First-principles data

When Pb2AuNi (P-3m1) (biaxially strained by -2.4% in the (10-10) plane) is calculated with N12-SX, the computed band gap is 0.00 eV.

When LaSb2O4I (P4/mmm) is calculated with B3LYP+SOC, the computed band gap is 1.28 eV.

When Ga3AlAs3Sb (R3m) is calculated with HISS+SOC, the computed band gap is 0.71 eV.

When BaCuGe (P63/mmc) is calculated with hybrid DFT (HSE06), the computed band gap is 0.00 eV.

When SiGe (Fmmm) (at 2 GPa) is calculated with hybrid DFT (HSE06), the computed band gap is 0.53 eV. When Si0.5Ge0.5 (alloy, amorphous) is measured, the optical gap is 1.45 eV (film, hydrogenated a-Si,Ge:H, about 50 at.% Ge, glow discharge, Tauc plot).

We ran r2SCAN+SOC on In2Ag2MgSr (P-3m1) and found that its computed band gap is 0.00 eV.

When Ga5As3Sb2 (I-4m2) is calculated with LAK, the computed band gap is 0.78 eV. Experiment gives GaAs0.6Sb0.4 (alloy, F-43m) a band gap of 0.95 eV (298 K, E0 transition; flash-evaporated films and bulk samples, optical measurement).

When Al5Ru (P-3m1) is calculated with OFR2, the computed band gap is 0.00 eV.